At the DFT (r2SCAN) level, Sc₂Cr₄Fe₃C₃ (C2/c) shows a n(Sc 3d) per atom summed over filled states of 1.9, a normalized first moment of the occupied Sc 3d projected density of states about EF of -2.51 eV, a n(Cr 3d) per atom summed over filled states of 5.1, a normalized first moment of the occupied Cr 3d projected density of states about EF of -2.57 eV, a n(Fe 3d) per atom summed over filled states of 6.7 and a normalized first moment of the occupied Fe 3d projected density of states about EF of -2.62 eV.
According to DFT (r2SCAN), YNi₄Zn₈ (I4/mmm) has a minimum nickel–zinc bond distance d_min of 2.46 Å and a minimum yttrium–zinc bond distance d_min of 2.91 Å.
According to r²SCAN+rVV10, C₇H₇ClO₂S (P2₁/c) has a n(C 2p) per atom summed over filled states of 2.6, a VBM-referenced center of mass of the occupied C 2p partial DOS of -5.47 eV, a n(H 1s) per atom summed over filled states of 0.7, a VBM-referenced center of mass of the occupied H 1s partial DOS of -6.10 eV, a n(O 2p) per atom summed over filled states of 4.3 and a VBM-referenced center of mass of the occupied O 2p partial DOS of -4.94 eV.
At the DFT (r2SCAN) level, Ca₂Pd₄Ge₃Sb (P4̄m2) shows a reflection dip wavelength λ_dip of 400 nm and a reflectance at the dip minimum of 27 %.
At the DFT (r2SCAN) level, NiPd (Cmcm) shows an absorptive part of the interband relative permittivity at 0.5 eV of 91, an absorptive part of the interband relative permittivity at 0.75 eV of 57, an absorptive part of the interband relative permittivity at 1 eV of 45, an absorptive part of the interband relative permittivity at 1.25 eV of 42, an absorptive part of the interband relative permittivity at 1.5 eV of 34 and an absorptive part of the interband relative permittivity at 2 eV of 22.
According to r²SCAN+rVV10 shifted to the HSE06 gap, Fr₂PdCl₆ (Fm3̄m) has a 589 nm absorption coefficient due to k-conserving transitions of 0.00 per μm and a limiting efficiency of a 0.5-micrometre-thick solar cell based on the direct absorption spectrum of 5.0 %.
According to r²SCAN+rVV10, Bi₃SbTe₆ (P2₁/m) has an elastic constant C11 of 41.7 GPa, an elastic constant C12 of 16.4 GPa, an elastic constant C13 of 22.0 GPa, an elastic constant C22 of 60.2 GPa, an elastic constant C23 of 15.3 GPa and an elastic constant C33 of 31.5 GPa.
At the DFT (r2SCAN) level, MgRuB (Fddd) shows a n(Ru 4d) per atom summed over filled states of 7.5, a normalized first moment of the occupied Ru 4d projected density of states about EF of -2.94 eV, a n(B 2p) per atom summed over filled states of 2.7 and a normalized first moment of the occupied B 2p projected density of states about EF of -3.94 eV.